monoclinic CrTa2S6 (#12), isolated sheet, 2-layer-thick film by HSE06+D3(BJ) → net spin moment 0.30 μ_B/atom
rhombohedral Y8CGe3Te4 (#166), neutral tellurium vacancy (V_Te) (site 2 of 2), 32-atom supercell, referenced to the pure elements by DFT-r2SCAN → formation energy 3.92 eV